First-principles data

BiSb3Te6 in #160, conduction electrons by HSE06+SOC -> Seebeck coefficient at 900 K and a carrier concentration of 1e+18 cm⁻³ 48 uV/K, Seebeck coefficient at 900 K and a carrier concentration of 1e+19 cm⁻³ 7 uV/K
Sr4IrZn3 in Pmm2 by DFT-r2SCAN -> principal EFG component Vzz at the Ir site 12.6 ×10²¹ V/m², EFG asymmetry (Ir) 0.81, Ir NQCC (absolute value) 249 MHz, highest Ir NQR frequency 137 MHz
RbCoH3 in #194 by DFT-r2SCAN -> principal EFG component Vzz at the Co site 0.74 ×10²¹ V/m²
Ti(0001)–TiSi(001) interface by r2SCAN+rVV10 (remark: this method failed its lab check) -> contact angle (CA) 46 deg
Hf3GeO8 in #215, substitutional Al impurity at the Ge site (Al_Ge), in the growth regime where the defect forms most readily by r2SCAN with HSE06 band edges -> formation energy in the 0 charge state with the Fermi level at the valence band maximum 1.95 eV, formation energy in the -1 charge state with the Fermi level at the valence band maximum 2.93 eV
CuV6O15 in #1 by r2SCAN+U -> tensile modulus 119 GPa, universal anisotropy index A^U 0.70
BiInTe2 in #160, In interstitial (In_i) by DFT-HSE06 (remark: further charges may be stable; The perfect crystal gains by a distortion that a defect or a carrier set off in another calculation, so it is probably unstable at 0 K, and these numbers are for the undistorted form) -> trap level Et − Ev (+/-) 0.09 eV, trap depth Ec − Et (+/-) 0.06 eV
Ca3AuSn3Bi2 in P-62m by r2SCAN+rVV10 -> Au NQCC (absolute value) 81.5 MHz, highest Au NQR frequency 40.8 MHz
LaScTeO6 in P-31c by DFT-r2SCAN -> electron polaron mass 2.1 m_e
BaC8 in #70 by DFT-r2SCAN -> light transmittance τv of a 10 nm layer 67 %
CaBiF6 in R-3 by DFT-r2SCAN -> energy above the ground-state hull 90 meV/atom, cohesive energy of the solid 4.12 eV per atom, E_form (SOC) -2.840 eV per atom
TiAuSn in #186 by DFT-r2SCAN -> Au NQCC (absolute value) 79.4 MHz, highest Au NQR frequency 40.1 MHz
La3IrAs in #63, 193Ir Mössbauer spectrum by r2SCAN+rVV10 -> QS(Ir) -1.51 mm/s, principal EFG component Vzz at the Ir site -9.35 ×10²¹ V/m², EFG asymmetry (Ir) 0.55
CuSeO4 in #2, temperature: 300 K by DFT-r2SCAN -> grain-interior phonon thermal conductivity parallel to a at 100 nm grain size 3.4 W m-1 K-1, lattice thermal conductivity κL of an individual 100 nm crystallite along the b axis 3.9 W m-1 K-1, lattice thermal conductivity κL of an individual 100 nm crystallite along the c axis 1.9 W m-1 K-1
Y3Ag3TeS8 in #166 by DFT-r2SCAN -> root-mean-square displacement of sulfur along the c axis at 298 K 0.118 angstrom, rms vibrational amplitude of sulfur in a direction perpendicular to c at 298 K 0.113 angstrom
CaNpO2Br in P21/m by DFT-r2SCAN -> energy above the ground-state hull 26 meV/atom
YV2Ga4 in #139 by DFT-r2SCAN -> Néel temperature 825 K, mean-field ordering temperature 1150 K, Weiss temperature -478 K, energy width of the spin-wave spectrum 575 meV, maximum magnon velocity 130 km s⁻¹, magnon velocity (minimum) 110 km s⁻¹
Mg16AuAl12 in Cm, 197Au Mössbauer spectrum by DFT-r2SCAN -> QS(Au) -1.38 mm/s, principal EFG component Vzz at the Au site -11.5 ×10²¹ V/m², EFG asymmetry (Au) 0.90
Ca2NiIr in #160 by r2SCAN+rVV10 -> principal EFG component Vzz at the Ir site 8.98 ×10²¹ V/m², EFG asymmetry (Ir) 0.00
Mg2Pt2In in #71 by DFT-r2SCAN -> light transmittance τv of a 10 nm layer 48 %
CaMnRuO6 in #149 by DFT-HSE06 -> maximum absolute site-projected moment within Mn spheres 2.71 μB, maximum absolute site-projected moment within Ru spheres 1.17 μB, maximum absolute site-projected moment within O spheres 0.16 μB
C30H18N4 in #2 by r2SCAN+rVV10 shifted to the HSE06 gap -> refractive index at 589 nm 2.90
Sr2CuCrO3S in #129 by r2SCAN+SOC -> magnetocrystalline anisotropy K -0.023 MJ/m³, E_MCA -0.017 meV per magnetic atom
I-42d ZnGeAs2(110) on F-43m SiGe(110) by r2SCAN+rVV10 with HSE06 band edges (remark: not checked against measurements) -> valence band discontinuity ΔEv (positive if higher in ZnGeAs2) -0.15 eV, conduction band discontinuity ΔEc (positive if higher in ZnGeAs2) -0.13 eV